Calculated properties

formula	system	method	remark	result
elementary step *Al(acac) → *Al + *acac over Co(0001)	acac: acetylacetonate	RPBE//rev-vdW-DF2	this method puts whole depositions too far uphill	ΔrE for separately adsorbed species 2.49 eV
amorphous Si2N2O with surface coverages of 1.7 nm⁻² for NH2, 3.4 nm⁻² for OH and 3.4 nm⁻² for NH	reaction O-H* + B2H6 → O-BH2* + BH3* + H2 (with further changes of bonds), 1.18 nm² cell	HSE06-D3(BJ)//r2SCAN+rVV10	not checked against measurements; its edge-sharing tetrahedra may be unusually reactive; one patch of a glass that a learned potential made; other bonds change too; the gaseous product is hardly bound there; the slab has a lower form	reaction energy from the separated reactants to the adsorbed products -0.15 eV
elementary step SiI4* → SiI3* + I* at the Ni/Si-terminated (111) surface of NiSi	-	RPBE//rev-vdW-DF2	not checked against measurements	ΔrE for separately adsorbed species -1.59 eV
AlN(0001) with three NH2 and one NH3 per four surface Al atoms	reaction N-H* + Hf(MeCp)2Me2 → N-Hf(MeCp)2Me* + CH4 (with that N pulled off the surface in the product's settled form, so that the unit has no bond to the surface; Hf(MeCp)2Me2 = dimethylbis(methylcyclopentadienyl)hafnium), 1.00 nm² cell	HSE06-D3(BJ)//r2SCAN+rVV10	not checked against measurements; a product has no bond to the surface, and might desorb; the polar slab has an unscreened field	reaction energy from the separated reactants to the adsorbed products -0.25 eV; overall reaction energy, separated reactants to separated products -0.02 eV; ΔE, separated reactants → separated products, annealed surface -0.04 eV; reaction energy for desorption of the gaseous product 0.24 eV